First-principles data

| Formula | System | Theory | Remark | Shortest bond length Co-Co [Å] | Longest bond length Co-Co [Å] | Bond length Co-Cl (to the adsorbate) [Å] |
|---|---|---|---|---|---|---|
| bare Co(0001) | surface Co atom (bonded to 9 Co, and to Cl of the adsorbate; level with the adsorbate-free surface's top heavy atom; one of 3 alike) beside the adsorbed product of the step WCl5 → WCl4* + Cl*, coverage 1.19 per nm² | r2SCAN+rVV10 | the program warned about the relaxation's electronic state; the product may have lower forms | 2.41 | 2.54 | 2.32 |